cesium vanadium trichloride in P63/mmc, +1.5% biaxial strain parallel to (0001) / PET-OMat-S (machine-learned potential) / strain energy E_s: 1.115 meV/atom / mean in-plane stress σ_∥ (positive = tensile): 0.388 GPa
Ta2NbVC3 in Cm / PBEsol / average DOS within approximately ±0.2 eV of the Fermi level: 0.445 states/eV per atom
Fe4PtPdNi2 in Cmmm, external pressure of 5 GPa / HSE06 / average DOS within approximately ±0.2 eV of the Fermi level: 0.417 states/eV per atom / spin polarization near the Fermi level: -55.43 % / largest single-site spin moment (m_max): 3.281 μ_B
GaAl3P4 in Pmm2, +1.5% biaxial strain in the (100) plane, other dimensions held / GAM / calculated E_g: 2.15 eV
Cr2PdTe6 in P-31m, +1% uniaxial deformation along [11-20], cell otherwise fixed / rev-vdW-DF2 / mean nearest-neighbour distance: 2.689 angstrom / shortest center-to-vertex distance in the Cr coordination polyhedron: 2.683 angstrom / longest Cr–neighbour distance in the first coordination sphere: 2.688 angstrom
CsGeBiBr6 in P312 / HSE06 / bulk modulus B: 11 GPa
Hg3ZnSTe3 in R3m / TPSSh / calculated lowest direct bandgap: 0.483 eV
Na2AuCoO4 in Pm, external pressure of 6 GPa / PBEsol / longest Au–neighbour distance in the first coordination sphere: 1.975 angstrom / (V − V_0)/V_0: -12.63 %